Simulation summary

Task: estimate the a photovoltaic cell's simulation (drift-diffusion, with HSE06's gap and AMSET on r2SCAN's bands) result for Sc₂Se₂S [Fddd] (light: lamp, lifetime: 1, gap: HSE06, bands: semilocal).
Answer: PV cell efficiency (lamp illumination) 2.29 %, open-circuit voltage under lamp illumination 0.35 V, short-circuit responsivity under the lamp spectrum 107 mA/W and fill factor under lamp illumination 62 %

Task: estimate the a photovoltaic cell's simulation (drift-diffusion, with HSE06's gap and AMSET on r2SCAN's bands) result for CdAlAsSe [Pmn21] (light: lamp, lifetime: 1, gap: HSE06, bands: semilocal).
Answer: PV cell efficiency (lamp illumination) 22.11 %, open-circuit voltage under lamp illumination 0.97 V, short-circuit responsivity under the lamp spectrum 289 mA/W and fill factor under lamp illumination 79 %

Q: What does a photovoltaic cell's simulation (drift-diffusion, with HSE06's gap and AMSET on r2SCAN's bands) give for Sc₃InS₆ [R3]?
A: The PV cell efficiency (lamp illumination) is 0.97 %, the fill factor under lamp illumination is 80 %, the short-circuit responsivity under the lamp spectrum is 10 mA/W and the open-circuit voltage under lamp illumination is 1.19 V.

Task: estimate the a photovoltaic cell's simulation (drift-diffusion, with HSE06's gap and AMSET on r2SCAN's bands) result for orthorhombic SiAs₂.
Answer: PV cell efficiency (lamp illumination) 17.7 %, fill factor under lamp illumination 72 %, short-circuit responsivity under the lamp spectrum 449 mA/W and open-circuit voltage under lamp illumination 0.55 V

Q: What does a photovoltaic cell's simulation (drift-diffusion, with G0W0's gap and AMSET on r2SCAN's bands) give for ilmenite-type TiSnO₃ [R3̄] (light: lamp, lifetime: 1, gap: G0W0, bands: semilocal)?
A: The PV cell efficiency (lamp illumination) is 1.2 %, the open-circuit voltage under lamp illumination is 1.06 V, the short-circuit responsivity under the lamp spectrum is 14 mA/W and the fill factor under lamp illumination is 80 %.

Q: What does a photovoltaic cell's simulation (drift-diffusion from r2SCAN+rVV10 and HSE06, with an input set by hand) give for Ca₈As₅Br [I4̄] (light: lamp, lifetime: 1, gap: HSE06, bands: semilocal, shift: -0.47) (remark: with an input set by hand)?
A: The PV cell efficiency (lamp illumination) is 20.87 %, the open-circuit voltage under lamp illumination is 0.66 V, the short-circuit responsivity under the lamp spectrum is 421 mA/W and the fill factor under lamp illumination is 75 %.

Q: What does a photovoltaic cell's simulation (drift-diffusion, with HSE06's gap and AMSET on r2SCAN's bands) give for Cs₂HgSe₂ [Pbam]?
A: The PV cell efficiency (lamp illumination) is 0.103 %, the fill factor under lamp illumination is 50 %, the short-circuit responsivity under the lamp spectrum is 1 mA/W and the open-circuit voltage under lamp illumination is 1.43 V.

Task: estimate the a photovoltaic cell's simulation (drift-diffusion, with HSE06's gap and AMSET on r2SCAN's bands) result for Ba3Si2As4 [C2/c].
Answer: PV cell efficiency (lamp illumination) 12.1 %, fill factor under lamp illumination 65 %, short-circuit responsivity under the lamp spectrum 464 mA/W and open-circuit voltage under lamp illumination 0.40 V

Q: What does a photovoltaic cell's simulation (drift-diffusion, with HSE06's gap and AMSET on r2SCAN's bands) give for CuCd2GaTe4 [I-42m]?
A: The PV cell efficiency (lamp illumination) is 9.7 %, the fill factor under lamp illumination is 62 %, the short-circuit responsivity under the lamp spectrum is 454 mA/W and the open-circuit voltage under lamp illumination is 0.34 V.

Task: estimate the a photovoltaic cell's simulation (drift-diffusion, with HSE06's gap and AMSET on r2SCAN's bands) result for chalcopyrite CdSnP₂.
Answer: PV cell efficiency (lamp illumination) 10.44 %, fill factor under lamp illumination 64 %, short-circuit responsivity under the lamp spectrum 441 mA/W and open-circuit voltage under lamp illumination 0.37 V

Task: estimate the a photovoltaic cell's simulation (drift-diffusion, with HSE06's gap and AMSET on r2SCAN's bands) result for zinc-blende AlN.
Answer: PV cell efficiency (lamp illumination) 0 %

Q: What does a photovoltaic cell's simulation (drift-diffusion, with HSE06's gap and AMSET on r2SCAN's bands) give for GaAl2As3 [Cc]?
A: The PV cell efficiency (lamp illumination) is 7.39 %, the fill factor under lamp illumination is 79 %, the short-circuit responsivity under the lamp spectrum is 103 mA/W and the open-circuit voltage under lamp illumination is 0.91 V.